At the WC level, orthorhombic NiRu₃Zr₂Si₂Ge (space group Amm2) (remark: doubtful: it includes the strain energy of another functional's geometry) shows an alloy formation enthalpy from the Amm2 parent compounds Zr₂Ru₃NiSi₃ and Zr₂Ru₃NiGe₃ of 19.98 meV atom⁻¹.
At the LAK level, monoclinic NiRu₃Zr₂SiGe₂ (space group Pm) (remark: doubtful: it includes the strain energy of another functional's geometry) shows an alloy formation enthalpy from the Amm2 parent compounds Zr₂Ru₃NiSi₃ and Zr₂Ru₃NiGe₃ of 7.348 meV atom⁻¹.